monoclinic SiTe₂ (P2₁/c, no. 14), evaluated at temperature T = 600 K | r2SCAN+rVV10 | κ_L along a: 0.33 W m-1 K-1 | κ_L,b: 0.80 W m-1 K-1 | c-axis lattice thermal conductivity: 0.99 W m-1 K-1
monoclinic YbNbO₄ (C2/c, no. 15), evaluated at temperature T = 300 K | r²SCAN | κ_L along a: 5.8 W m-1 K-1 | κ_L,b: 4.5 W m-1 K-1 | c-axis lattice thermal conductivity: 5.7 W m-1 K-1
Ba2Ca3Bi4 (P21/c), holes | HSE06+SOC | absolute Seebeck coefficient S(T = 300 K) at doping level N = 1e+18 cm⁻³: 475 μV K⁻¹ | absolute Seebeck coefficient S(T = 300 K) at doping level N = 1e+19 cm⁻³: 283 μV K⁻¹ | absolute Seebeck coefficient S(T = 300 K) at doping level N = 1e+20 cm⁻³: 107 μV K⁻¹ | absolute Seebeck coefficient S(T = 300 K) at doping level N = 1e+21 cm⁻³: 13 μV K⁻¹
YAuTe2 (Amm2) | HSE06+SOC | S (undoped, 300 K): -1 μV K⁻¹ | S (undoped, 600 K): -2 μV K⁻¹ | S (undoped, 900 K): -3 μV K⁻¹
monoclinic ordered Mg₀.₂₅Zn₀.₇₅O (Cm, no. 8) | r²SCAN | hole Fröhlich polaron binding energy: 200 meV | Fröhlich binding energy for electrons: 68 meV
orthorhombic CaPtIn₂ (Cmcm, no. 63) | PBEsol+SOC | Drude plasma energy: 4.5 eV | Fermi velocity v_F (rms): 0.64 ×10⁶ m/s | ω_log: 11 meV | coupling-weighted RMS phonon energy: 14 meV | electron-phonon coupling constant λ times mean square phonon energy: 54 meV² | λ-weighted median phonon energy: 12 meV
cubic DyMg (Pm3̄m, no. 221) | r²SCAN | Drude plasma energy: 4.1 eV | Fermi velocity v_F (rms): 0.37 ×10⁶ m/s | N(E_F) for both spins: 1.30 per eV per atom | electron-phonon interaction constant λ_el-ph: 0.52 | λ_tr: 0.61 | phonon energy ħω where cumulative λ_tr(ω) reaches λ_tr/2: 8.6 meV
ZnMoTeO6 (P21212) | r²SCAN | single-axis r.m.s. amplitude of vibration of Te at 0 K: 3.3 pm | single-axis r.m.s. amplitude of vibration of Te at room temperature: 7.6 pm
Na2Mn(SO4)2·2H2O (P21/c) | r2SCAN+U | maximum phonon frequency: 3408 cm-1 | highest Γ-point LO phonon wavenumber: 3408 cm-1 | first moment of the normalized phonon density of states: 710 cm-1 | Debye temperature θ_D from the average phonon frequency: 1361 K | largest frequency gap in the phonon band structure: 1599 cm-1 | zero-point energy correction: 132.0 meV atom⁻¹
CoIn3 (P42/mnm), holes | r2SCAN+SOC (remark: The undoped crystal's own electrons and holes change the coefficient by 10 μV/K or more up to 10²¹ per cm³ at 300 K, up to 10²¹ at 600 K and up to 10²¹ at 900 K, and the second set's often at heavier doping and lower temperature too. Those values, of which some even have their sign reversed, hang on the overlap, and on giving electrons and holes the same relaxation time) | absolute Seebeck coefficient S(T = 300 K) at doping level N = 1e+18 cm⁻³: -6 μV K⁻¹ | absolute Seebeck coefficient S(T = 300 K) at doping level N = 1e+19 cm⁻³: -6 μV K⁻¹ | absolute Seebeck coefficient S(T = 300 K) at doping level N = 1e+20 cm⁻³: -6 μV K⁻¹ | absolute Seebeck coefficient S(T = 300 K) at doping level N = 1e+21 cm⁻³: -12 μV K⁻¹
hexagonal KLiSO₄ | r²SCAN (remark: signs depend on the cell's orientation) | second-harmonic generation coefficient d33: 0.72 pm/V | second-harmonic generation coefficient d31: -0.46 pm/V
monoclinic Pt₂SnS₆ (C2/m, no. 12) | r2SCAN and r2SCAN+rVV10 | frequency of the highest polar LO mode: 356 cm-1